Compound	System	Functional	Remark	Result
(110) surface of silicon with every outermost atom terminated by a single hydrogen atom	etch step (*Si)(*SiH)2SiH + HF(g) + H2O(g) → (*Si)(*SiH)2SiF + H2(g) + H2O(g) (HF replacing H, with H2O as the proton's relay), 1.25 nm² surface cell	transition-state theory on HSE06-D3(BJ)//r²SCAN+rVV10 with a ωB97M-V cluster correction	r2SCAN+rVV10 missed its lab check on barriers	common logarithm of the rate coefficient in s⁻¹ for crossing the barrier from the adsorbed state at 25 °C -13.2; common logarithm of the rate coefficient in s⁻¹ for crossing the barrier from the adsorbed state at 250 °C -3.3; common logarithm of the rate coefficient in s⁻¹ for crossing the barrier from the adsorbed state at 600 °C 1.8
otherwise clean silicon (001)-(2×1) surface whose top atomic layer is germanium	reaction SnH2* → Sn* + H2(g) (elimination from an adsorbed fragment; the group's H leaves with one of its own H atoms) bridging neighbouring atoms of two dimers in one row (Ge and Ge), 2.36 nm² surface cell	transition-state theory on RPBE//r²SCAN+rVV10	not checked against measurements; the surface rearranged as it relaxed	log k (base 10, s⁻¹) relative to the beginning of the reaction pathway, T = 400 °C 7.0; log k (base 10, s⁻¹) relative to the beginning of the reaction pathway, T = 600 °C 8.4; log k (base 10, s⁻¹) relative to the beginning of the reaction pathway, T = 800 °C 9.3; log k (base 10, s⁻¹) relative to the beginning of the reaction pathway, T = 1000 °C 9.9